- tetragonal lead(II) titanate, Ti-site Ir (IrTi): r2SCAN shortest Ir–O separation, defect charge -1 2.02 Å, off-center displacement of Ir (charge state -1) 0.37 Å, shortest Ir–O separation, defect charge -3 2.00 Å, off-center displacement of Ir (charge state -3) 0.27 Å
- zirconium(IV) oxide (P42/nmc), Zr-site Ir (IrZr): r2SCAN (remark: this charge state isn't settled) shortest Ir–O separation, defect charge +7 1.82 Å, off-center displacement of Ir (charge state +7) 0.05 Å
- rhombohedral barium metatitanate (R3m), Ba-site Ir (IrBa): HSE06 shortest Ir–O separation, defect charge -1 2.04 Å, off-center displacement of Ir (charge state -1) 1.66 Å
- tungstia (P21/c), W-site Ir (IrW): r2SCAN shortest Ir–O separation, defect charge +3 1.77 Å, off-center displacement of Ir (charge state +3) 0.18 Å, shortest Ir–O separation, defect charge +2 1.79 Å, off-center displacement of Ir (charge state +2) 0.16 Å, shortest Ir–O separation, defect charge +1 1.79 Å, off-center displacement of Ir (charge state +1) 0.15 Å
- HfSiO4 (I41/amd), Ir on Hf's site: DD-RSH-CAM (remark: this charge state isn't settled) shortest Ir–O separation, defect charge -3 2.08 Å, off-center displacement of Ir (charge state -3) 0.71 Å, shortest Ir–O separation, defect charge -5 2.08 Å, off-center displacement of Ir (charge state -5) 0.76 Å
- tausonite (strontium titanium trioxide), Ti-site Ir (IrTi): HSE06 shortest Ir–O separation, defect charge +3 1.86 Å, off-center displacement of Ir (charge state +3) 0.00 Å, shortest Ir–O separation, defect charge +2 1.90 Å, off-center displacement of Ir (charge state +2) 0.00 Å, shortest Ir–O separation, defect charge +1 1.89 Å, off-center displacement of Ir (charge state +1) 0.00 Å